Computed values

Calculations on interstitial H near the interface of HfO2 on Ga-terminated GaAs(001) (5.4 Å into the GaAs from interface 2, the lower cation-terminated (001) face of GaAs against HfO2, bonded to 1 As + 1 Ga at charge +1, bonded to 1 Ga at charge -1) with hybrid DFT (HSE06) (remark: one site in one model; this method missed its lab check) yield an isotropic HFCC (75As) of the atom with the largest spin population, charge state 0 of 313.9 MHz.